cubic Y2O3, substitutional Sn impurity at the Y site, charge -2, spin 1/2, on the Y site with 6 O at a mean 2.28 Å, about C3 symmetry, nucleus: Y with 6 O at 2.21 to 2.36 Å, 3.56 Å from the atom with the most spin, mean of 3 alike by HSE06 (remark: this charge is never the stable one; the isotropic part lacks core polarization) => principal ⁸⁹Y hyperfine value (smallest in size) -3.63 MHz, principal ⁸⁹Y hyperfine value (middle in size) -4.03 MHz, principal ⁸⁹Y hyperfine value (largest in size) -8.33 MHz